Simulation summary

1. V3Rh2Ir (space group Cmmm): r2SCAN V 3d electron count per atom (filled states) 3.8, E_F-referenced center of mass of the occupied V 3d partial DOS -2.08 eV, Rh 4d electron count per atom (filled states) 8.3, E_F-referenced center of mass of the occupied Rh 4d partial DOS -3.19 eV, Ir 5d electron count per atom (filled states) 7.9, E_F-referenced center of mass of the occupied Ir 5d partial DOS -3.61 eV
2. PbC10N2H8Br2 (space group C2/m): r2SCAN+rVV10 N 2p electron count per atom (filled states) 3.6, centre of gravity of the occupied N 2p states with respect to the top of the valence band -4.48 eV, H 1s electron count per atom (filled states) 0.7, centre of gravity of the occupied H 1s states with respect to the top of the valence band -6.22 eV, Pb 6s electron count per atom (filled states) 2.0, centre of gravity of the occupied Pb 6s states with respect to the top of the valence band -6.02 eV
3. RbHgZnF6 (space group C2/m, monoclinic): r2SCAN Rb 4p electron count per atom (filled states) 6.0, E_F-referenced center of mass of the occupied Rb 4p partial DOS -8.34 eV, Hg 5d electron count per atom (filled states) 9.7, E_F-referenced center of mass of the occupied Hg 5d partial DOS -4.69 eV, Zn 3d electron count per atom (filled states) 9.8, E_F-referenced center of mass of the occupied Zn 3d partial DOS -3.85 eV
4. Cr2RuPt9 (space group P4/mmm, tetragonal): r2SCAN Cr 3d electron count per atom (filled states) 4.9, E_F-referenced center of mass of the occupied Cr 3d partial DOS -2.11 eV, Ru 4d electron count per atom (filled states) 7.1, E_F-referenced center of mass of the occupied Ru 4d partial DOS -2.98 eV, Pt 5d electron count per atom (filled states) 8.9, E_F-referenced center of mass of the occupied Pt 5d partial DOS -3.70 eV
5. Tl3BiNp2S6 (space group C2/m): r2SCAN+rVV10 Np 6d electron count per atom (filled states) 1.9, Np 5f electron count per atom (filled states) 4.2, centre of gravity of the occupied Np 5f states with respect to the top of the valence band -0.55 eV, S 3p electron count per atom (filled states) 4.6, centre of gravity of the occupied S 3p states with respect to the top of the valence band -3.31 eV
6. Li4P2S6 (space group P-3m1): r2SCAN P 3p electron count per atom (filled states) 2.9, S 3p electron count per atom (filled states) 4.8, centre of gravity of the occupied S 3p states with respect to the top of the valence band -2.29 eV
7. NaRe2O2Cl6 (space group Immm, orthorhombic): r2SCAN+rVV10 Re 5d electron count per atom (filled states) 4.8, E_F-referenced center of mass of the occupied Re 5d partial DOS -4.61 eV, O 2p electron count per atom (filled states) 4.7, E_F-referenced center of mass of the occupied O 2p partial DOS -5.84 eV, Cl 3p electron count per atom (filled states) 5.3, E_F-referenced center of mass of the occupied Cl 3p partial DOS -3.97 eV
8. KTlFe2I8 (space group C2/m, monoclinic): r2SCAN+U+rVV10 K 3p electron count per atom (filled states) 6.0, centre of gravity of the occupied K 3p states with respect to the top of the valence band -13.00 eV, Tl 6s electron count per atom (filled states) 2.0, centre of gravity of the occupied Tl 6s states with respect to the top of the valence band -4.28 eV, Tl 6p electron count per atom (filled states) 0.9, Fe 3d electron count per atom (filled states) 6.1
9. KAgCl4 (space group C2/c, monoclinic): r2SCAN+rVV10 K 3p electron count per atom (filled states) 6.0, centre of gravity of the occupied K 3p states with respect to the top of the valence band -11.19 eV, Ag 4d electron count per atom (filled states) 9.3, centre of gravity of the occupied Ag 4d states with respect to the top of the valence band -3.87 eV, Cl 3p electron count per atom (filled states) 5.5, centre of gravity of the occupied Cl 3p states with respect to the top of the valence band -1.34 eV
10. Rb2Y2UTe6 (space group C2/m, monoclinic): r2SCAN+rVV10 Rb 4p electron count per atom (filled states) 6.0, centre of gravity of the occupied Rb 4p states with respect to the top of the valence band -11.24 eV, Y 4d electron count per atom (filled states) 1.8, U 6d electron count per atom (filled states) 2.4, U 5f electron count per atom (filled states) 2.9, centre of gravity of the occupied U 5f states with respect to the top of the valence band -0.48 eV
11. double perovskite Ba2LuRuO6: r2SCAN Ba 5p electron count per atom (filled states) 5.9, centre of gravity of the occupied Ba 5p states with respect to the top of the valence band -11.23 eV, Lu 5d electron count per atom (filled states) 1.4, centre of gravity of the occupied Lu 5d states with respect to the top of the valence band -3.30 eV, Lu 4f electron count per atom (filled states) 14, centre of gravity of the occupied Lu 4f states with respect to the top of the valence band -2.32 eV
12. Hf2TiNi2Pd2As4 (space group Pm): r2SCAN Hf 5d electron count per atom (filled states) 3.1, E_F-referenced center of mass of the occupied Hf 5d partial DOS -3.35 eV, Ti 3d electron count per atom (filled states) 2.9, E_F-referenced center of mass of the occupied Ti 3d partial DOS -2.39 eV, Ni 3d electron count per atom (filled states) 8.9, E_F-referenced center of mass of the occupied Ni 3d partial DOS -2.19 eV
13. ScGaAl2S6 (space group C2/c, monoclinic): r2SCAN Sc 3d electron count per atom (filled states) 1.5, Ga 4s electron count per atom (filled states) 0.9, centre of gravity of the occupied Ga 4s states with respect to the top of the valence band -7.41 eV, Ga 4p electron count per atom (filled states) 1.7, Al 3p electron count per atom (filled states) 1.6, S 3p electron count per atom (filled states) 4.7
14. Mn5Fe2 (space group C2/c, monoclinic): r2SCAN Mn 3d electron count per atom (filled states) 5.6, E_F-referenced center of mass of the occupied Mn 3d partial DOS -3.09 eV, Fe 3d electron count per atom (filled states) 6.8, E_F-referenced center of mass of the occupied Fe 3d partial DOS -2.45 eV
15. Ti5ZnAl2 (space group I4/mmm, tetragonal): r2SCAN Ti 3d electron count per atom (filled states) 3.0, E_F-referenced center of mass of the occupied Ti 3d partial DOS -1.27 eV, Zn 3d electron count per atom (filled states) 9.9, E_F-referenced center of mass of the occupied Zn 3d partial DOS -7.00 eV, Al 3p electron count per atom (filled states) 2.5, E_F-referenced center of mass of the occupied Al 3p partial DOS -3.06 eV
16. CaLaNi6Pd2B2 (space group P6/mmm, hexagonal): r2SCAN Pd 4d electron count per atom (filled states) 9.3, E_F-referenced center of mass of the occupied Pd 4d partial DOS -3.11 eV, B 2p electron count per atom (filled states) 2.8, E_F-referenced center of mass of the occupied B 2p partial DOS -4.35 eV
17. Ti2Ni2Cu3 (space group C2/m, monoclinic): r2SCAN Ti 3d electron count per atom (filled states) 3.0, E_F-referenced center of mass of the occupied Ti 3d partial DOS -2.42 eV, Ni 3d electron count per atom (filled states) 8.8, E_F-referenced center of mass of the occupied Ni 3d partial DOS -2.24 eV, Cu 3d electron count per atom (filled states) 9.7, E_F-referenced center of mass of the occupied Cu 3d partial DOS -3.58 eV
18. KMnFeCl6 (space group P312, trigonal): r2SCAN+U+rVV10 K 3p electron count per atom (filled states) 6.0, centre of gravity of the occupied K 3p states with respect to the top of the valence band -11.94 eV, Mn 3d electron count per atom (filled states) 5.2, centre of gravity of the occupied Mn 3d states with respect to the top of the valence band -2.65 eV, Fe 3d electron count per atom (filled states) 5.8, centre of gravity of the occupied Fe 3d states with respect to the top of the valence band -6.50 eV
19. Ba5Pd2Ag (space group I4/mcm, tetragonal): r2SCAN Ba 5p electron count per atom (filled states) 6.0, E_F-referenced center of mass of the occupied Ba 5p partial DOS -14.44 eV, Pd 4d electron count per atom (filled states) 9.7, E_F-referenced center of mass of the occupied Pd 4d partial DOS -2.84 eV, Ag 4d electron count per atom (filled states) 9.9, E_F-referenced center of mass of the occupied Ag 4d partial DOS -4.69 eV
20. Rb10Se4S (space group I4/m): r2SCAN+rVV10 Rb 4p electron count per atom (filled states) 6.0, centre of gravity of the occupied Rb 4p states with respect to the top of the valence band -10.71 eV, Se 4p electron count per atom (filled states) 5.4, centre of gravity of the occupied Se 4p states with respect to the top of the valence band -0.27 eV, S 3p electron count per atom (filled states) 5.4, centre of gravity of the occupied S 3p states with respect to the top of the valence band -0.28 eV
21. Y2IrPdSi4 (space group Amm2): r2SCAN Si 3p electron count per atom (filled states) 2.9, E_F-referenced center of mass of the occupied Si 3p partial DOS -3.82 eV
22. C10H7ClO (space group Pna21, orthorhombic): r2SCAN+rVV10 Cl 3p electron count per atom (filled states) 5.1, centre of gravity of the occupied Cl 3p states with respect to the top of the valence band -3.61 eV
23. La4CuGe3 (space group Pmm2, orthorhombic): r2SCAN Ge 4s electron count per atom (filled states) 1.4, E_F-referenced center of mass of the occupied Ge 4s partial DOS -8.26 eV, Ge 4p electron count per atom (filled states) 2.9, E_F-referenced center of mass of the occupied Ge 4p partial DOS -2.22 eV
24. Ag2MnGeTe4 (space group I-42m, tetragonal): r2SCAN+rVV10 Ge 4p electron count per atom (filled states) 2.4, Te 5s electron count per atom (filled states) 1.8, centre of gravity of the occupied Te 5s states with respect to the top of the valence band -11.36 eV, Te 5p electron count per atom (filled states) 4.6, centre of gravity of the occupied Te 5p states with respect to the top of the valence band -2.78 eV